DFT results

r2SCAN on HSE06 geometries predicts that the F–B complex (F_C–B_C) in 4H-SiC in P63mc (4H polytype, charge +1, spin 1/2, on the quasi-cubic site of C and the quasi-cubic site of C, about C1 symmetry, nucleus: Si with 3 C at 1.89 to 1.90 Å and 1 B at 1.96 Å, 6.32 Å from the atom with the most spin) (remark: this charge is never the stable one; the isotropic part lacks core polarization) has a ²⁹Si isotropic hf coupling (Axx + Ayy + Azz)/3 of -26.6 MHz and an anisotropic HF interaction constant b for ²⁹Si (defined by A∥ = a + 2b) of -1.73 MHz.

PBEsol on HSE06 geometries gives the Os interstitial (Os_i) in Si (charge +1, spin 1/2, about D2d symmetry, nucleus: Si with 4 Si at 2.33 to 2.39 Å and 1 Os at 2.46 Å, 2.46 Å from the atom with the most spin, mean of 4 alike) (remark: sensitive to the k-mesh; the isotropic part lacks core polarization) a ²⁹Si isotropic hf coupling (Axx + Ayy + Azz)/3 of -8.08 MHz and an anisotropic HF interaction constant b for ²⁹Si (defined by A∥ = a + 2b) of -7.34 MHz.

HSE gives the H–vacancy complex (H_i–Va_N) in beta-Si3N4 in P63/m (charge -3, spin 1/2, on the N site with 3 Si at a mean 1.74 Å, about Cs symmetry, nucleus: Si with 1 H at 1.57 Å, 3 N at 1.96 to 2.06 Å and 2 Si at 2.38 Å, with the most spin) (remark: the isotropic part lacks core polarization) a ²⁹Si isotropic hf coupling (Axx + Ayy + Azz)/3 of -813 MHz and an anisotropic HF interaction constant b for ²⁹Si (defined by A∥ = a + 2b) of -8.28 MHz.

HSE gives the P–P complex (P_Si–P_Si) in alpha-quartz SiO2 in P3221 (charge +1, spin 1/2, about C1 symmetry, nucleus: Si with 4 O at 1.60 to 1.64 Å, 3.01 Å from the atom with the most spin) (remark: this charge is never the stable one; the isotropic part lacks core polarization) a ²⁹Si isotropic hf coupling (Axx + Ayy + Azz)/3 of 2.63 MHz and an anisotropic HF interaction constant b for ²⁹Si (defined by A∥ = a + 2b) of -0.83 MHz.

r2SCAN on HSE06 geometries predicts that Cu on Si's site in Si2N2O in Cmc21 (charge 0, spin 3/2, about C1 symmetry, nucleus: Si with 1 O at 1.62 Å and 3 N at 1.71 to 1.73 Å, 3.16 Å from the atom with the most spin) (remark: the isotropic part lacks core polarization) has a ²⁹Si isotropic hf coupling (Axx + Ayy + Azz)/3 of 6.90 MHz and an anisotropic HF interaction constant b for ²⁹Si (defined by A∥ = a + 2b) of -0.37 MHz.